Calculations on BeZnS2 (I-42d) with PET-OMat-S+D3(BJ) (machine-learned potential) yield a ΔEf of -1.01 eV per atom. Calculations on H substituting for F in ScF3 (#221) (1/24 substitution) with r2SCAN meta-GGA yield a substitution energy of 5.36 eV. Calculations on In4AlN2As3 (#8) with GAM yield a mean density of states in a window of roughly ±0.4 eV centred on EF of 0.124 states/eV per atom. With r2SCAN meta-GGA, we obtain for the (001) surface of IrIn2O6 (Pnnm) (13.1 Å film) an average nearest-neighbor distance of 1.960 Å, a film thickness measured between the outermost atomic centers of 11.54 Å and a minimum interatomic distance of 1.870 Å.